DFT results

The (110) surface plane of AuScBaTe3 (Cmcm) (12.5 Å film) was studied in PBEsol (remark: doubtful: the cells may differ in a second way, such as a distortion that only some of them made, so their differences needn't come from the stated change), where its calculated band gap equals 0.84 eV.
A (11-20)-oriented film of ZnIrLa (about 11 Å thick, with Pt for the outermost Ir) was studied in HSE06, where its calculated band gap equals 0.00 eV.
Within HSE06, a (001) film of LaCoGe2 (about 8 Å thick) is found to have a calculated band gap of 0.00 eV.
TaScCaBaO6 (F-43m) was studied in LDA (VWN), where its calculated band gap equals 3.07 eV.
Within r²SCAN, a (001)-oriented film of nickel monosilicide (about 11 Å thick, with Ir for the outermost Ni) is found to have a calculated band gap of 0.00 eV.
Within HSE06, Cd4ZnSSe4 (R3m) is found to have a calculated band gap of 1.56 eV.
GaSr3O (Pm-3m) was studied in HSE12, where its calculated band gap equals 0.00 eV.
Within r²SCAN, the (111) surface plane of Mg2Ca6O (Fm-3m) (17.5 Å film) is found to have a calculated band gap of 0.00 eV.